According to optB88-vdW//rev-vdW-DF2, the reaction HI* → H* + I* on Mo(110) precovered with 2.3 (Cp) per nm² (1.75 nm² cell) (remark: not checked against measurements) has an energy change of the surface reaction, each species adsorbed on its own of -2.54 eV.
According to r2SCAN+rVV10, SiMe2(NMe2)2 adsorbed on hydroxylated wurtzite ZnO(0001), with 5.6 bridging OH per nm² (adsorbed as the whole molecule, 0.92 per square nanometre) (remark: the slab has an unscreened polarization field; a bond of the surface opens) has a q_ads (Bader, net) of 0.19 e and a VL shift upon adsorption of 0.95 eV.
At the r2SCAN+rVV10 level, a shorted capacitor of polar (Pca21) Hf0.5Zr0.5O2 (001) between Ta-ended TaN(111) electrodes (8 cation planes thick, ordered alloy, rock-salt TaN strained to fit the film, abrupt single-domain model, polarization counted from cubic fluorite, with 1/2 O added for each outermost cation at its top interface, polarized toward the top interface) (remark: not checked against measurements; an electrode reconstructed) shows an out-of-plane electric field E_z inside the film (negative if antiparallel to P) of 0.4 MV/cm.
According to r2SCAN on HSE06 geometries, a complex of a Sc atom occupying a Ga lattice site and a N self-interstitial (Sc_Ga–N_i) in gallium mononitride (charge +2, spin 1/2, about Cs symmetry, nucleus: Ga with 4 N at 1.92 to 1.97 Å, 4.68 Å from the atom with the most spin, mean of 2 alike) has a site spin magnetisation (Voronoi-cell integration) of 0.002 electrons.
At the r²SCAN level, interstitial H near the interface of Al2O3 on cation-terminated In0.5Ga0.5As(001) (0.1 Å into the amorphous Al2O3 from interface 1, the upper cation-terminated (001) face of In0.5Ga0.5As against Al2O3, bonded to 1 O at charge +1, bonded to 1 O at charge -1) (remark: one site in one model; one charge is only metastable; the H stays a proton, with its electrons on the stack's own atoms; its depth differs with its charge; the same calculation in HSE06 missed its lab check) shows a thermodynamic charge transition level ε(+1/0) referenced to the In0.5Ga0.5As valence band maximum of 0.99 eV and a thermodynamic charge transition level ε(+1/-1) referenced to the In0.5Ga0.5As valence band maximum of 0.83 eV.
At the HSE level, a Re atom occupying a Ga lattice site (Re_Ga) in indium gallium zinc oxide in P2/m (row-ordered Ga/Zn, charge state +2, S = 1, approximately Cs symmetry) shows a combined contribution of all gallium atoms to the net spin magnetisation of 0.01 electrons, a combined contribution of all indium atoms to the net spin magnetisation of 0.01 electrons, a combined contribution of all oxygen atoms to the net spin magnetisation of 0.53 electrons, a combined contribution of all rhenium atoms to the net spin magnetisation of 1.43 electrons and a combined contribution of all zinc atoms to the net spin magnetisation of 0.01 electrons.
At the r2SCAN+rVV10 level, a ferroelectric Pca2_1 Hf0.5Zr0.5O2(001) film sandwiched between Mo(110) electrodes under short-circuit conditions (8 cation planes thick, ordered alloy, bcc Mo strained to fit the film, abrupt single-domain model, polarization counted from cubic fluorite, polarized from bottom to top, with one added H atom in the bottom electrode, one per 79 Å², neutral cell, planes counted from the interface that the polarization points away from) (remark: not checked against measurements) shows a mean net Bader charge on the cations of cation layer 7 of 2.66 e and a mean net Bader charge on the cations of cation layer 8 of 2.27 e.
According to r2SCAN+rVV10, the m-ZrO2(101) surface (P21/c phase) (μ_H2O − E_H2O(gas) = -1.0 eV at 0 K, lowest-energy termination among those considered) (remark: not checked against measurements) has a water areal density of 4.8 H2O per nm².
According to r2SCAN on r2SCAN+rVV10 geometries, intact adsorbed (benzene)(1,3-cyclohexadiene)ruthenium on amorphous Al2O3 with 7.2 OH groups/nm² (at a coverage of 0.90/nm²) (remark: one small patch, and a learned potential made the glass; the surface is metastable, as it has a lower form) has an adsorbate-induced VL shift vs. the surface before adsorption of -0.20 eV.
According to B3LYP-D4/C-PCM with no outer waters, aqueous-phase [Pb(C2HO4)(H2O)2]+ (distorted seesaw, singlet, ligand bound by 2 carboxyl O, protonated at carboxyl O; ligand, in any protonation state: oxalate) has a shortest distance from Pb to a coordinated carboxyl O atom of 2.397 Å, a longest bonded Pb–O(carboxy) distance of 2.627 Å, a shortest Pb–O_w bond distance of 2.481 Å and a length of the longest lead–water bond of 2.546 Å.
According to r2SCAN-D4//ωB97X-D3(BJ), an intermediate species in the vapor-phase ligand exchange of TaF5 with Ga(CH3)3 producing Ta(CH3)F4 and Ga(CH3)2F (spin multiplicity 1, containing both the breaking and the forming bonds) (remark: not checked against measurements) has an enthalpy relative to the separated reactants at 298 K of -63.3 kJ mol⁻¹.
According to HSE, self-trapped holes (a peroxide at charge +2) in amorphous Ga-Zn oxide (Ga:Zn = 1:1) (remark: a learned potential made the glass; not checked against measurements, and a related check on crystals missed) has a standard deviation of the (+2/0) charge transition level across sites at the top of the valence band of 0.24 eV and a standard deviation among valence-band-edge sites of the +2/0 charge-state transition level referenced to the valence band maximum of 0.21 eV.